DFT results

With r2SCAN+rVV10, we obtain for the reaction Si2H6(g) + Cl* → SiH3* + SiH3Cl(g) (exchange with a surface group; the two bonds swap partners) at a surface Ge atom next to Si on Cl/Si(001)-(2×1) (2.36 nm² cell) (remark: not checked against measurements; includes a rearrangement after desorption) an energetic span of the reaction path, desorption included (largest rise from any state to a later one) of 2.12 eV.

With LAK on r2SCAN geometries, we obtain for an In atom (neighbours O at 2.05, 2.11, 2.12, 2.16 and 2.23 Å; nearest metal In at 3.28 Å; 4.94 Å from the defect) at an O vacancy (charge +1; the missing O was bonded to 1 In and 2 Zn; nearest metals In at 1.9 Å, Zn at 2.4 Å, Zn at 2.7 Å, Ga at 3.2 Å and Ga at 3.4 Å) in a-InGaZnO4 at a low density of 4.75 g/cm³ (remark: not checked against measurements; a learned potential made the glass; the isotropic part lacks core polarization; this form is never the stable one in HSE06) an isotropic ¹¹⁵In HFCC of 153 MHz, a ¹¹⁵In HFCC (smallest-magnitude principal component) of 152 MHz, a principal hyperfine parameter Aii of ¹¹⁵In (second largest in magnitude) of 153 MHz and a largest-magnitude eigenvalue of the In-115 hyperfine matrix of 155 MHz.